Simulation summary

Calculations on cubic Co2Si3Ge in Pn-3m with hybrid DFT (HSE06) yield a N(E) within ~0.4 eV of E_F of 0.238 states/eV per atom. Calculations on ZrMo2SnSe8 in P2/m (at 4 GPa) with SCAN+rVV10 yield a N(E) within ~0.4 eV of E_F of 0.357 states/eV per atom.